First-principles data

According to transition-state theory on HSE06//r²SCAN+rVV10 with r²SCAN+rVV10's prefactor, Ni on 1L 1T-PtSe<sub>2</sub> (one adsorbed atom) (remark: the same calculation in r2SCAN+rVV10 missed its lab check on barriers) has an adatom hop rate per path along the easy diffusion direction at 25 °C of 6.9e+10 s⁻¹ and an adatom hop rate per path along the easy diffusion direction at 100 °C of 1.6e+11 s⁻¹.

According to r²SCAN+rVV10, a ferroelectric Pca2_1 Hf<sub>0.5</sub>Zr<sub>0.5</sub>O<sub>2</sub>(001) film sandwiched between O-terminated RuO<sub>2</sub>(100) electrodes under short-circuit conditions (8 cation planes thick, ordered alloy, rutile RuO2 strained to fit the film, abrupt single-domain model, polarization counted from cubic fluorite, with 1/2 N added for each outermost cation at its top interface, polarized away from the top interface, at the interface that the polarization points away from) (remark: not checked against measurements; the film reconstructed here) has an interlayer spacing between the last cation layer of the film and the first electrode layer of 1.85 Å, a first-layer buckling of the electrode of 0.62 Å, a Bader charge per unit area of the electrode half nearer the interface of -0.95 e/nm², an average net Bader charge of the outermost N in the film of -0.14 e, an average net Bader charge of the outermost O in the film of -0.97 e and a maximum N–cation rumpling at the film's termination (positive for N outward) of 1.77 Å.

At the r²SCAN level, V_Si near the SiO<sub>2</sub>/Si<sub>0.75</sub>Ge<sub>0.25</sub>(001) interface (Si<sub>0.75</sub>Ge<sub>0.25</sub> pseudomorphic to Si) (0.9 Å into the Si0.75Ge0.25 from interface 1, at a site bonded to 2 O + 2 Si) (remark: one site in one model; the defect moves or rebonds away from this site; includes a wider rearrangement of the stack; not converged with the cell's size; the same calculation in HSE06 missed its lab check) shows a Fermi level position above the Si<sub>0.75</sub>Ge<sub>0.25</sub> VBM where the stable charge state changes between 0 and -1 of 0.45 eV.

According to PW6B95-D3(BJ)//ωB97X-D3(BJ), the product complex of the gas-phase protolysis Ni(EtCp)2 + HI → Ni(EtCp)I + EtCpH (triplet; EtCpH: 1-ethylcyclopentadiene) (remark: not checked against measurements) has a H(298 K) − ΣH(free reactants, 298 K) of -50.9 kJ mol⁻¹.

At the rev-vdW-DF2//r²SCAN+rVV10 level, the reaction N(g) → N(surface) on initially clean Si(100)-p(2×2) with buckled dimers after adsorption of 1.7 N atoms per nm² (1.18 nm² cell) (remark: r2SCAN+rVV10 missed its lab check on metals; a rebuilt layer, which a real surface needn't reach) shows a ΔE<sub>r</sub> averaged over coverage from 0 to this value of -6.31 eV.

At the rev-vdW-DF2 level, CH<sub>3</sub>C(CH<sub>3</sub>)NCCH<sub>3</sub> adsorbate on Ni<sub>2</sub>Al<sub>3</sub>(10-11), Al-terminated shows a net adsorbate charge (Bader partitioning of the electron density) of -1.62 e, a ΔΦ (after minus before adsorption) at one adsorbate per 1.21 nm² of -0.25 eV and a highest-frequency harmonic mode of the adsorbate of 3026 cm-1.

According to GGA-PBEsol, helium interstitial migration in α-CaF<sub>2</sub> (path: the lowest for long-range travel, charge 0) (remark: not checked against measurements) has a migration energy ΔE<sub>m</sub> of 1.44 eV, a volume of migration, defined as +∂E<sub>m</sub>/∂p of 6.7 Å3, a strain derivative of the migration barrier for biaxial strain in the (001) plane (tensile positive), minimum over orientations of -56 meV/%, a highest slope of migration energy vs. tensile biaxial strain in the (001) plane among hop orientations of -50 meV/%, a min. dE_m/dε over orientations (uniaxial stress ∥ [110], tensile ε > 0) of -25 meV/% and an upper limit over orientations of the slope of hopping barrier versus tensile strain, uniaxial loading along [110] of -2 meV/%.

According to HSE, interstitial W in Al2SbAs [P-4m2] (an ordered alloy) (remark: a lower state may be missing; this method missed its lab check on levels) has an emission bandwidth at 300 K for hole capture by a center of charge 0 of 0.20 eV.

According to DD-PBE0 on HSE06 geometries, Rh on Zr's site in monoclinic ZrO2 [P21/c] (charge +1, spin 1, about C1 symmetry, nucleus: Rh with 6 O at 1.82 to 2.14 Å, part of the defect and with the most spin) (remark: transition-metal guests' couplings missed their lab check; the orbital term is left out, and may be large) has a ¹⁰³Rh isotropic hyperfine coupling constant A<sub>iso</sub> of 37.2 MHz and an anisotropic ¹⁰³Rh hyperfine constant b (A∥ = a + 2b) of -10.5 MHz.

According to HSE06 on r²SCAN geometries, an In atom (bonded to 6 O at 2.09 to 2.45 Å) in amorphous oxide of In and Zn in the atomic ratio 5:1 (defect-free, quenched sample 3) (remark: such values missed their lab check, which had only other elements; a learned potential made the glass) has a QCC C_Q for In-115 of -331 MHz.

According to r²SCAN+rVV10, rock salt Al0.75Sc0.25N with As on 4.17% of the anion sites (stress-free, one quasi-random Al36Sc12N46As2 cell) (remark: this method missed its lab check) has an E − E<sub>wz</sub> of 269.1 meV per formula unit.

According to r²SCAN+rVV10, one HF molecule in amorphous As2Se3 (at one cell's lowest site, centred 2.96 Å from the nearest atom of the undisturbed glass, closest contact H to Se 2.20 Å) (remark: not checked against measurements; a learned potential made the glass) has an incorporation energy E<sub>inc</sub> (free-gas reference, negative means bound) of -0.56 eV and a zero-point energy correction to the solution energy of 0.05 eV.

At the RPBE level, a Si dangling bond (backed by one Ge, one O and one Si) near the interface of SiO2 on Si0.5Ge0.5(001) strained to Si (0.7 Å into the Si0.5Ge0.5 from interface 2, total charge 0, reaction: Si-H → bare Si + H on a nearby anion) (remark: one path at one site in one model; the same calculation in HSE06 missed its lab check) shows an E<sub>a</sub>,fwd of 2.97 eV, an E<sub>a</sub>,rev of 0.55 eV and a reaction energy ΔE<sub>r</sub> (E<sub>FS</sub> − E<sub>IS</sub>) of 2.41 eV.

According to r²SCAN+rVV10, the reaction Si-C + HCl → Si-Cl + H-C of one molecule with one Si-C bond in amorphous Si-O-C network in which 9% of the atoms are C and none are H (model stoichiometry Si<sub>42</sub>C<sub>10</sub>O<sub>64</sub>) (lowest found in a search over such bonds) (remark: barely checked against measurements; the glass is a bond-switching model; probably about 0.2 eV too low, to judge by coupled cluster on molecules) has an E<sub>TS</sub> (vs. free gas + empty glass) of 1.11 eV.

According to r²SCAN, B1-phase Al<sub>0.75</sub>Sc<sub>0.25</sub>N with Mg occupying 8.33% and Hf occupying 8.33% of cation sites (stress-free, one quasi-random Al28Sc12Hf4Mg4N48 cell) (remark: the same calculation in r2SCAN+rVV10 missed its lab check) has an E − E<sub>wz</sub> of 96.3 meV per formula unit.

At the rev-vdW-DF2 level, the O in-diffusion saddle point for the mixed Al–Ir termination of IrAl(110) (the most weakly bound atom of an adsorbed layer of 5.9 O atoms/nm² (3 per cell), with the others left on the surface, between its most stable site on the surface and that up to 2.15 Å deep) (remark: the saddle leads to a state with another adatom moved) shows a maximum host-atom displacement induced by all O atoms in the cell of 0.67 Å and an energy needed to deform the host lattice to accommodate all O atoms in the cell of 2.75 eV.

At the HSE level, the tantalum-aluminum pair (Ta<sub>Hf</sub>–Al<sub>Hf</sub>) in monoclinic HfO<sub>2</sub> (charge +1, spin 1/2, about C1 symmetry, nucleus: Hf with 7 O at 2.03 to 2.31 Å, 2.31 Å from the atom with the most spin) (remark: a lower, rearranged state exists) shows a net unpaired spin inside the atomic Voronoi polyhedron of -0.009 electrons, an atomic p spin population ρ<sub>p</sub> (PAW sphere) of -0.001 electrons and an atomic d spin population ρ<sub>d</sub> (PAW sphere) of -0.008 electrons.

According to r²SCAN, an O atom (bonded to 3 In and 1 Zn; 2.62 Å from the defect) at an O vacancy holding two H (charge +2; as one H on metal and a hydroxyl; the missing O was bonded to 4 In; nearest metals In at 2.1 Å, In at 2.3 Å, In at 2.3 Å, In at 2.6 Å and Ga at 3.5 Å) in non-crystalline In–Ga–Zn oxide with [In]:[Ga]:[Zn] = 3:1:2 (remark: such values missed their lab check; a learned potential made the glass) has a ¹⁷O QCC (C_Q) of -3.09 MHz and an asymmetry parameter η of the electric field gradient tensor of 0.70.

According to PBE0-D3(BJ)/SMD//B3LYP-D4, the wet-etch step in which aqueous HF<sub>2</sub>⁻ breaks the Si-N bond of the SiCN cluster model SiF<sub>3</sub>-NHSi(CH<sub>3</sub>)<sub>3</sub> (3 further explicit waters, etchant at 1 mol/L, associative path) (remark: this method missed its lab check; in ωB97M-V/SMD it lies below a neighboring minimum, so is no barrier from that side) has a free energy of TS1 (Si–F formation with H transfer) relative to the isolated reactants at 25 °C of 34.7 kJ mol⁻¹.

According to optB88-vdW on rev-vdW-DF2 geometries, an ordered monolayer of the alkyne C6H10 (R-C≡CH → RCC* + ½ H2, R = butyl) on bare Ir(111) (3.93 molecules per nm², 1 per cell) (remark: not checked against measurements; noisy by about 0.05 eV) has a φ (uncoated substrate) of 5.77 eV.

At the LAK on r²SCAN geometries level, a Ga atom (bonded to 4 O; 3.85 Å from the defect) at interstitial H (charge -1; as a hydroxyl; nearest metals Ga at 2.4 Å, Ga at 2.4 Å, Ga at 2.6 Å, Ga at 2.6 Å and Ga at 2.6 Å) in Ga<sub>2</sub>O<sub>3</sub> in the amorphous phase (remark: such values missed their lab check; a learned potential made the glass; metals trap two of the electrons; includes a lasting rearrangement of the glass) shows a C_Q(⁷¹Ga) of -19.1 MHz.

At the collision-limit rate theory on ωB97M-V//ωB97X-D3(BJ) level, the gas-phase ligand exchange HfH(CH3O)3 + BH3 → HfH2(CH3O)2 + BH2OCH3 (remark: not checked against measurements; no saddle was found, and the real rate may be far lower; the pair may be trapped as a complex) shows an upper bound on log10(reaction probability per collision) at 100 °C (high-pressure limit) of -2.4, an upper bound on log10(reaction probability per collision) at 200 °C (high-pressure limit) of -1.5, an upper bound on log10(reaction probability per collision) at 300 °C (high-pressure limit) of -1.0 and an upper bound on log10(reaction probability per collision) at 400 °C (high-pressure limit) of -0.6.

According to rev-vdW-DF2 on r²SCAN+rVV10 geometries, Ca adatom on free-standing 1L 1H-MoTe<sub>2</sub> with one V_Mo point defect (remark: the same calculation in r2SCAN+rVV10 missed its lab check) has a binding energy at the most stable site, relative to the free atom (positive = bound) of 4.61 eV, a transition-state energy relative to the isolated atom, for passage through the sheet of -2.08 eV, an energy relative to an adatom on the pristine sheet at its deepest site of -3.65 eV and an energy difference between the penetration transition state and an adatom on the pristine sheet, positive if the transition state is higher of -1.12 eV.

At the r²SCAN with HSE06 band edges level, arsenic at the phosphorus position (As<sub>P</sub>) in ordered Ga<sub>0.25</sub>Al<sub>0.75</sub>P [P-43m, No. 215] (an ordered alloy, in the growth that favours it most, with chemical potentials relative to the elements of 0 eV for As and -0.14 eV for P) (remark: not checked against measurements) shows a formation energy at the VBM for charge state 0 of 0.12 eV and a defect formation energy E^f for a mid-gap Fermi level of 0.12 eV.